| compound | space group | method | result |
|---|---|---|---|
| Co$_{6}$MnMo | Pmm2, No. 25 | DFT-r2SCAN | heat of formation 0.13 eV per atom |
| SrPt2Cu3 | P6/mmm | DFT-r2SCAN | shear modulus 50.7 GPa; E 134 GPa; Poisson ratio (ν) 0.32; density ρ 10.9 g cm⁻³; incompressibility K 120 GPa; elastic anisotropy (universal index) 0.27 |
| monoclinic NbTe₄W | Cm | r2SCAN+rVV10 | real dielectric function ε$_{1}$(633 nm) 8.9; imaginary part of the dielectric constant at a wavelength of 633 nm 9.5 |
| CaPtSn | P-62m | DFT-r2SCAN | volume per atom 22.1 Å³ per atom |
| TaZr$_{4}$N$_{4}$ | I4/m, No. 87 | DFT-r2SCAN | elastic constant C$_{11}$ 470 GPa; elastic constant C$_{12}$ 179 GPa; elastic constant C$_{13}$ 109 GPa; elastic constant C$_{33}$ 465 GPa; elastic constant C$_{44}$ 120 GPa; elastic constant C$_{66}$ 150 GPa |
| MnRbAsCl$_{6}$ | P312, No. 149 | r2SCAN+U+rVV10 | largest on-site spin moment (sphere-integrated) 4.49 μ_B |
| AlTaB$_{4}$ | P6/mmm, No. 191 | DFT-r2SCAN | calculated band gap 0.00 eV |
| C$_{4}$H$_{6}$ClN$_{3}$Zn | P2$_{1}$/c, No. 14 | r2SCAN+rVV10 | m*$_{DOS}$,h 10 mₑ; hole effective density of states (Nv) at room temperature 8.4e+20 cm^-3; energy separation ΔE to the next valence band 0.00 eV |